Computed values

crystal & symmetry & case & method & remark & density of states within about 0.4 eV of the Fermi level [states/eV per atom] \\
\hline
orthorhombic BiAg₃Au₄ & Pmma & neutral antisite Au on the Ag sublattice (site 3 of 3), 32-atom cell & AM05 & doubtful & 0.269 \\
rhombohedral IrBa₄S₆ & R3̄c & - & LAK & doubtful: the average over energy may be far from the value at the Fermi level itself, and can even change the other way & 0.621 \\
monoclinic AuPd & C2/m & neutral O in an interstitial position, 36-atom cell & r2SCAN+D3(BJ)-ATM & - & 0.711 \\
RhNiZn2 & P4/mmm & neutral Zn-on-Rh antisite, 32-atom cell & PBEsol & - & 0.340 \\